Calculated properties

With r2SCAN, we obtain for V3W(001) (Cmcm) (8.5 Å thick film) a surface energy of 2.85 J/m2.
With PBEsol, we obtain for the (001) surface of Mg8PdAu2 (Immm) (12.5 Å film) a surface energy of 1.00 J/m2.